Simulation summary

compound  system  theory  remark  result
reaction H2O2 + Si(OH)(GeH3)(SiH3)2 → H2O + Si(OH)(SiH3)2(OGeH3) in aqueous solution  undissociated molecules at 1 mol/L in pure water, no explicit solvent  DLPNO-CCSD(T)/CBS//B3LYP-D4 plus ωB97M-V/SMD solvation  checked against only a few measurements  Gibbs free energy of reaction at 25 °C -450.1 kJ mol⁻¹
aq. reaction forming SiFCl(OH)2 plus Si(OH)4 from HCl plus Si(OH)3(OSiF(OH)2)  undissociated molecules at 1 mol/L in pure water, no explicit solvent  r2SCAN-D4/SMD//B3LYP-D4  checked against only a few measurements  Gibbs free energy of reaction at 25 °C 17.5 kJ mol⁻¹
the aqueous reaction HCl + In(OH)2(OInF2(H2O))(H2O) → InF2Cl(H2O) + In(OH)3(H2O)  undissociated molecules at 1 mol/L in pure water, no explicit solvent  PBE0-D3(BJ)/SMD//B3LYP-D4  checked against only a few measurements  Gibbs free energy of reaction at 25 °C -39.9 kJ mol⁻¹
the aqueous reaction HF + SiHF2(SiH3) → SiF3(SiH3) + H2  undissociated molecules at 1 mol/L in pure water, no explicit solvent  ωB97M-V/SMD//B3LYP-D4  checked against only a few measurements; the continuum hydrates HF too weakly  Gibbs free energy of reaction at 25 °C -122.0 kJ mol⁻¹; electronic reaction energy ΔE -117.6 kJ mol⁻¹
reaction SiCl4 + H2O → HCl + SiCl3(OH) in aqueous solution  undissociated molecules at 1 mol/L in pure water, no explicit solvent  ωB97M-V/SMD//B3LYP-D4  checked against only a few measurements  Gibbs free energy of reaction at 25 °C -26.4 kJ mol⁻¹; electronic reaction energy ΔE -12.6 kJ mol⁻¹
reaction HCl + InCl2(NH2)(H2O) → NH3 + InCl3(H2O) in aqueous solution  undissociated molecules at 1 mol/L in pure water, no explicit solvent  ωB97M-V/C-PCM//B3LYP-D4  checked against only a few measurements  Gibbs free energy of reaction at 25 °C -32.3 kJ mol⁻¹
reaction HF + GaCl2(PH2)(H2O) → PH3 + GaFCl2(H2O) in aqueous solution  undissociated molecules at 1 mol/L in pure water, no explicit solvent  LC-ωPBE-D3(BJ)/SMD//B3LYP-D4  checked against only a few measurements; the continuum hydrates HF too weakly  Gibbs free energy of reaction at 25 °C -45.3 kJ mol⁻¹
aqueous reaction H2O + H14OSi9 (SMILES O[Si]12[SiH2][SiH]3[SiH2][SiH]([SiH2][SiH]1[SiH2]3)[SiH2]2) → H16O2Si9 (SMILES O[Si]1(O)[SiH2][SiH]2[SiH2][SiH]([SiH3])[SiH2][SiH]1[SiH2]2)  undissociated molecules at 1 mol/L in pure water, no explicit solvent  PBE0-D3(BJ)/SMD//B3LYP-D4  checked against only a few measurements  Gibbs free energy of reaction at 25 °C -54.2 kJ mol⁻¹